DFT results

Within r2SCAN, In6SbAs4P (Cm) is found to have a VRH shear modulus G of 27.79 GPa, a VRH-averaged elastic modulus E of 71.56 GPa, a Poisson's ratio (Hill) of 0.288, a Vickers hardness predicted by an empirical model of 4.196 GPa, a polycrystalline longitudinal sound velocity of 4.140 km s⁻¹ and a polycrystalline transverse sound velocity of 2.260 km s⁻¹.

Na2Ag2TeSe (P4mm) was studied in PBEsol, where its VRH shear modulus G equals 15.24 GPa, its VRH-averaged elastic modulus E equals 40.12 GPa, its elastic stiffness c11 equals 67.80 GPa, its elastic stiffness c12 equals 13.33 GPa, its elastic stiffness c13 equals 27.14 GPa and its elastic stiffness c33 equals 57.21 GPa.

MgZnCdO<sub>3</sub> (Cm) was studied in SevenNet-l3i5 (machine-learned potential), where its VRH shear modulus G equals 32.33 GPa, its VRH-averaged elastic modulus E equals 88.36 GPa, its Γ-point frequency of the computational cell's topmost phonon branch equals 548.5 cm^-1 and its mixing energy relative to MgZn<sub>2</sub>O<sub>3</sub> and MgCd<sub>2</sub>O<sub>3</sub> in the Cm structure equals 6.104 meV atom⁻¹.

Within MACE-MPA-0 (machine-learned potential), Y<sub>3</sub>InAl<sub>4</sub>O<sub>12</sub> (R3) is found to have a VRH shear modulus G of 75.96 GPa, a VRH-averaged elastic modulus E of 199.0 GPa, a Γ-point frequency of the computational cell's topmost phonon branch of 694.2 cm^-1 and a mixing energy relative to InAlO<sub>3</sub> and YAlO<sub>3</sub> in the R32 structure of -1.557 meV atom⁻¹.

Within MACE-MPA-0 (machine-learned potential), AgCu<sub>3</sub>O<sub>2</sub> (R-3m) is found to have a VRH shear modulus G of 5.12 GPa, a VRH-averaged elastic modulus E of 14.99 GPa, an elastic stiffness c11 of 93.58 GPa, an elastic stiffness c12 of 67.94 GPa, an elastic stiffness c13 of 63.08 GPa and an elastic stiffness c33 of 77.15 GPa.

ordered In<sub>0.5</sub>Ga<sub>0.25</sub>Al<sub>0.25</sub>As (Pmm2) was studied in PET-OMat-S (machine-learned potential), where its VRH shear modulus G equals 30.09 GPa, its VRH-averaged elastic modulus E equals 76.18 GPa, its Poisson's ratio (Hill) equals 0.266, its Vickers hardness predicted by an empirical model equals 4.543 GPa, its polycrystalline longitudinal sound velocity equals 4.388 km s⁻¹ and its polycrystalline transverse sound velocity equals 2.478 km s⁻¹.

Within PET-OMAD-S (machine-learned potential), ZrTi<sub>2</sub>N<sub>3</sub> (Immm) is found to have a VRH shear modulus G of 140.0 GPa, a VRH-averaged elastic modulus E of 355.7 GPa, a Γ-point frequency of the computational cell's topmost phonon branch of 587.0 cm^-1, a mixing energy relative to ZrN and TiN in the Fm-3m structure of 53.40 meV atom⁻¹, a Poisson's ratio (Hill) of 0.270 and a polycrystalline longitudinal sound velocity of 8.455 km s⁻¹.

In<sub>6</sub>N<sub>5</sub>As (R3) was studied in GFN1-xTB (tight binding), where its VRH shear modulus G equals 22.39 GPa, its VRH-averaged elastic modulus E equals 60.49 GPa, its elastic stiffness c11 equals 101.3 GPa, its elastic stiffness c12 equals 53.89 GPa, its elastic stiffness c13 equals 47.75 GPa and its elastic stiffness c33 equals 106.0 GPa.

Within PET-OMat-S (machine-learned potential), Ru3TiAl2 (P-3m1) is found to have a VRH shear modulus G of 91.24 GPa, a VRH-averaged elastic modulus E of 237.3 GPa, a Γ-point frequency of the computational cell's topmost phonon branch of 316.9 cm^-1, a mixing energy relative to RuAl and RuTi in the Pm-3m structure of -47.61 meV atom⁻¹, a Poisson's ratio (Hill) of 0.301 and a polycrystalline longitudinal sound velocity of 6.310 km s⁻¹.

NbVO5 (Cc) was studied in PBEsol, where its VRH shear modulus G equals 60.48 GPa and its VRH-averaged elastic modulus E equals 153.8 GPa.

CsLaNF (R3m) was studied in PBE, where its VRH shear modulus G equals 21.16 GPa, its VRH-averaged elastic modulus E equals 55.46 GPa, its elastic stiffness c11 equals 98.50 GPa, its elastic stiffness c12 equals 41.54 GPa and its elastic stiffness c13 equals 23.12 GPa.

Within PET-MAD-S 1.6+D3(BJ) (machine-learned potential), Sb<sub>2</sub>BiBrI<sub>2</sub> (P2<sub>1</sub>) (remark: doubtful: it relaxed to a cell whose proportions differ from the given one's by over 8%) is found to have a VRH shear modulus G of 8.21 GPa, a VRH-averaged elastic modulus E of 21.97 GPa, a Poisson's ratio (Hill) of 0.339, a polycrystalline longitudinal sound velocity of 2.327 km s⁻¹, a polycrystalline transverse sound velocity of 1.149 km s⁻¹ and a Debye characteristic temperature from elastic data of 117.4 K.

Within MACE-MPA-0 (machine-learned potential), In2Al3As4P (Imm2) is found to have a VRH shear modulus G of 29.83 GPa, a VRH-averaged elastic modulus E of 78.20 GPa, a Γ-point frequency of the computational cell's topmost phonon branch of 394.8 cm^-1, a mixing energy relative to In<sub>2</sub>Al<sub>3</sub>P<sub>5</sub> and In<sub>2</sub>Al<sub>3</sub>As<sub>5</sub> in the Imm2 structure of 0.046 meV atom⁻¹, a Poisson's ratio (Hill) of 0.311 and a Vickers hardness predicted by an empirical model of 4.504 GPa.

Within MACE-MPA-0 (machine-learned potential), Ta<sub>3</sub>SiGe<sub>5</sub> (C2) is found to have a VRH shear modulus G of 124.2 GPa, a VRH-averaged elastic modulus E of 307.1 GPa, a Γ-point frequency of the computational cell's topmost phonon branch of 324.5 cm^-1 and a mixing energy relative to TaSi<sub>2</sub> and TaGe<sub>2</sub> in the P6222 structure of 14.21 meV atom⁻¹.

Within PET-OMAD-S (machine-learned potential), PdPt3SiGe3 (I4mm) is found to have a VRH shear modulus G of 46.91 GPa, a VRH-averaged elastic modulus E of 128.3 GPa, an elastic stiffness c11 of 251.4 GPa, an elastic stiffness c12 of 79.93 GPa, an elastic stiffness c13 of 125.3 GPa and an elastic stiffness c33 of 321.6 GPa.

YbZrSi2 (Amm2) was studied in MACE-MPA-0 (machine-learned potential), where its VRH shear modulus G equals 60.30 GPa, its VRH-averaged elastic modulus E equals 148.1 GPa, its Poisson's ratio (Hill) equals 0.228, its polycrystalline longitudinal sound velocity equals 5.023 km s⁻¹, its polycrystalline transverse sound velocity equals 2.981 km s⁻¹ and its Debye characteristic temperature from elastic data equals 364.5 K.

Within PET-MAD-S 1.6+D3(BJ) (machine-learned potential), ordered Sb<sub>2</sub>S<sub>0.5</sub>SeTe<sub>1.5</sub> (Cm) is found to have a VRH shear modulus G of 18.10 GPa, a VRH-averaged elastic modulus E of 44.99 GPa and a Poisson's ratio (Hill) of 0.243.

Within MACE-MPA-0 (machine-learned potential), Cu<sub>2</sub>SeO<sub>5</sub> (C2/m) is found to have a VRH shear modulus G of 15.73 GPa, a VRH-averaged elastic modulus E of 43.44 GPa and a Γ-point frequency of the computational cell's topmost phonon branch of 801.1 cm^-1.

Si5Ge3 (P-43m) was studied in r2SCAN+rVV10, where its VRH shear modulus G equals 63.80 GPa, its VRH-averaged elastic modulus E equals 155.1 GPa, its elastic stiffness c11 equals 154.8 GPa, its elastic stiffness c12 equals 58.73 GPa, its elastic stiffness c44 equals 77.14 GPa and its Poisson's ratio (Hill) equals 0.215.

Within PET-OMat-S (machine-learned potential), As<sub>2</sub>FeAlO<sub>6</sub> (R3m) is found to have a VRH shear modulus G of 32.07 GPa, a VRH-averaged elastic modulus E of 85.99 GPa, a Γ-point frequency of the computational cell's topmost phonon branch of 754.0 cm^-1, a Poisson's ratio (Hill) of 0.341, a polycrystalline longitudinal sound velocity of 5.526 km s⁻¹ and a polycrystalline transverse sound velocity of 2.715 km s⁻¹.

CrReO<sub>4</sub> (P-43m) was studied in PBEsol, where its VRH shear modulus G equals 14.35 GPa, its VRH-averaged elastic modulus E equals 40.74 GPa, its elastic stiffness c11 equals 95.78 GPa, its elastic stiffness c12 equals 78.90 GPa, its elastic stiffness c44 equals 20.48 GPa and its Poisson's ratio (Hill) equals 0.420.

Within PET-OMAD-S+D3(BJ) (machine-learned potential), CdHgZnS3 (Imm2) is found to have a VRH shear modulus G of 19.27 GPa and a VRH-averaged elastic modulus E of 52.96 GPa.

Na<sub>4</sub>Br<sub>3</sub>F (Pm-3m) was studied in PET-MAD-S 1.6 (machine-learned potential), where its VRH shear modulus G equals 14.30 GPa, its VRH-averaged elastic modulus E equals 35.96 GPa, its Γ-point frequency of the computational cell's topmost phonon branch equals 202.6 cm^-1, its Poisson's ratio (Hill) equals 0.257, its polycrystalline longitudinal sound velocity equals 3.769 km s⁻¹ and its polycrystalline transverse sound velocity equals 2.155 km s⁻¹.

MoPb<sub>2</sub> (P6<sub>4</sub>22) was studied in MACE-MPA-0 (machine-learned potential), where its VRH shear modulus G equals 30.95 GPa, its VRH-averaged elastic modulus E equals 81.11 GPa, its elastic stiffness c11 equals 92.66 GPa, its elastic stiffness c12 equals 36.75 GPa, its elastic stiffness c13 equals 69.55 GPa and its elastic stiffness c33 equals 167.0 GPa.